DFT results

formula; space group; case; method; result; lab value
HfCo₂Si₂; I4/mmm; -; r²SCAN; volume per atom 13.1 Å³ per atom; -
Ag₂ZnGeTeS₃; Cm; -; r²SCAN; calculated VBM–CBM gap 0.46 eV; -
Ba₂Hf₇O₁₆; R3̄; -; r²SCAN; "elastic shear modulus 90 GPa; E 235 GPa"; -
Ti₂ZnAl; P4/mmm; (102) slab; PBEsol; electron work function 4.39 eV; -
ThOs4B4; P42/n; temperature: 300, doping: 20; scattering in proportion to the density of states in r2SCAN with spin-orbit coupling; "Seebeck coefficient α with DOS-proportional scattering at an n-type carrier density of 10²⁰ cm⁻³ and 300 K 53 μV K⁻¹; Seebeck coefficient α at 300 K for 10²⁰ cm⁻³ hole doping with relaxation time τ ∝ 1/DOS 20 μV K⁻¹"; -
L12 Fe₃Ni; -; (111) slab; r²SCAN; r2SCAN-calculated oxygen adsorption energy ΔE_O -1.157 eV; -
palladosilicide (Pd₂Si); -; (202̄1) slab; PBEsol; electron work function 4.85 eV; Pd2Si (P-62m): work function 5.1 eV
Rb7Na4CaCe4F24; P1; -; r2SCAN+U; E_f -3.52 eV/atom; -